DFT results

When the first intermediate in the aqueous cleavage of the Hf-O bond of Hf(OH)3-OSi(OH)3 (a cluster model of a silicate of Hf) by H3PO4 (3 further explicit waters, etchant at 1 mol/L, a path on which the metal first binds the new group; at this point: with the bond whole and a new group other than water on the metal) is calculated with ωB97M-V/SMD//B3LYP-D4, the Hf–O(leaving group) Wiberg bond index is 0.84, the IAO partial charge of the central Hf is 1.76 e and the IAO charge q(O) of the leaving atom is -0.93 e. We ran ωB97M-V/SMD//B3LYP-D4 on the third transition state in the aqueous cleavage of the Hf-O bond of HfF3-OSi(OH)3 (a cluster model of a silicate of Hf) by H2O2 (keeping its O-O bond) (3 further explicit waters, etchant at 1 mol/L, a path on which the metal first binds the new group; at this point: Hf-O breaks) and found that its Hf–O(leaving group) Wiberg bond index is 0.06, its IAO partial charge of the central Hf is 1.92 e and its IAO charge q(O) of the leaving atom is -0.91 e. When the first intermediate species in the mechanism by which H2PO4⁻ splits the Hf–O linkage of Hf(OH)3–OHf(OH)3 (a molecular cluster model of HfO2) in water (3 further explicit waters, etchant at 1 mol/L, a path on which the metal first binds the new group; at this point: with the bond whole and a new group other than water on the metal) is calculated with ωB97M-V/SMD//B3LYP-D4, the Hf–O(leaving group) Wiberg bond index is 0.88, the IAO partial charge of the central Hf is 1.71 e and the IAO charge q(O) of the leaving atom is -0.84 e. We ran ωB97M-V/SMD//B3LYP-D4 on intermediate 2 of the aqueous Hf(OH)2F-OHf(OH)3 + H3PO4 reaction (Hf-O bond breaking, cluster model of HfO2) (3 further explicit waters, etchant at 1 mol/L, a path on which the metal first binds the new group; at this point: with the bond whole and a new group other than water on the metal) and found that its Hf–O(leaving group) Wiberg bond index is 0.26, its IAO partial charge of the central Hf is 1.79 e and its IAO charge q(O) of the leaving atom is -0.70 e. When aqueous Hf(OH)3-OY(OH)2(H2O) (before any attack on the bond shown by the dash) is calculated with ωB97M-V/SMD//B3LYP-D4, the Hf–O(leaving group) Wiberg bond index is 1.13, the IAO partial charge of the central Hf is 1.82 e, the IAO charge q(O) of the leaving atom is -0.88 e, the HOMO energy is -10.388 eV and the LUMO eigenvalue (state may have diffuse character) is 0.471 eV. When the second transition state in the aqueous cleavage of the Hf-O bond of HfF3-OSi(OH)3 (a cluster model of a silicate of Hf) by HF (3 further explicit waters, etchant at 1 mol/L, a path on which the metal first binds the new group; at this point: H transfer) is calculated with ωB97M-V/SMD//B3LYP-D4, the Hf–O(leaving group) Wiberg bond index is 0.65, the IAO partial charge of the central Hf is 1.88 e and the IAO charge q(O) of the leaving atom is -0.99 e. We ran ωB97M-V/SMD//B3LYP-D4 on the fifth transition state in the aqueous cleavage of the Hf-O bond of Hf(OH)3-OHf(OH)3 (a cluster model of HfO2) by H2O2 (keeping its O-O bond) (3 further explicit waters, etchant at 1 mol/L, a path on which the metal first binds the new group; at this point: Hf-O breaks) and found that its Hf–O(leaving group) Wiberg bond index is 0.09, its IAO partial charge of the central Hf is 1.73 e and its IAO charge q(O) of the leaving atom is -0.70 e. We ran ωB97M-V/SMD//B3LYP-D4 on the third transition state for cleavage of the Hf–O bond in the HfO2 cluster model Hf(OH)3-OHf(OH)3 by HF2⁻ in aqueous solution (3 further explicit waters, etchant at 1 mol/L, a path on which the metal first binds the new group; at this point: Hf-F forms) and found that its Hf–O(leaving group) Wiberg bond index is 0.47, its IAO partial charge of the central Hf is 1.83 e, its IAO charge q(O) of the leaving atom is -0.83 e and its Wiberg index of the developing Hf···F bond is 0.10. We ran ωB97M-V/SMD//B3LYP-D4 on the fourth intermediate in the aqueous cleavage of the Hf-O bond of Hf(OH)2F-OHf(OH)3 (a cluster model of HfO2) by H2O2 (keeping its O-O bond) (3 further explicit waters, etchant at 1 mol/L, a path on which the metal first binds the new group; at this point: with the bond whole and a new group other than water on the metal) and found that its Hf–O(leaving group) Wiberg bond index is 0.20, its IAO partial charge of the central Hf is 1.81 e and its IAO charge q(O) of the leaving atom is -0.68 e. We ran ωB97M-V/SMD//B3LYP-D4 on the first intermediate in the aqueous cleavage of the Hf-O bond of Hf(OH)3-OAl(OH)2(H2O) (a cluster model of doped or mixed HfO2) by H2O2 (keeping its O-O bond) (3 further explicit waters, etchant at 1 mol/L, a path on which the metal first binds the new group; at this point: with the bond whole and a new group other than water on the metal) and found that its Hf–O(leaving group) Wiberg bond index is 0.41, its IAO partial charge of the central Hf is 1.75 e and its IAO charge q(O) of the leaving atom is -0.86 e. We ran ωB97M-V/SMD//B3LYP-D4 on the third transition state in the aqueous cleavage of the Hf-O bond of Hf(OH)3-OSi(OH)3 (a cluster model of a silicate of Hf) by H3PO4 (3 further explicit waters, etchant at 1 mol/L, a path on which the metal first binds the new group; at this point: Hf-O breaks) and found that its Hf–O(leaving group) Wiberg bond index is 0.07, its IAO partial charge of the central Hf is 1.77 e and its IAO charge q(O) of the leaving atom is -0.91 e. We ran ωB97M-V/SMD//B3LYP-D4 on the first intermediate in the aqueous cleavage of the Hf-O bond of Hf(OH)3-OSi(OH)3 (a cluster model of a silicate of Hf) by HF with H3O⁺ (3 further explicit waters, etchant at 1 mol/L, its parts already together, a path on which the metal first binds the new group; at this point: with the bond whole and a new group other than water on the metal) and found that its Hf–O(leaving group) Wiberg bond index is 0.79, its IAO partial charge of the central Hf is 1.79 e, its IAO charge q(O) of the leaving atom is -0.94 e and its Wiberg bond order (WBO) of the new hafnium–fluorine bond is 0.70.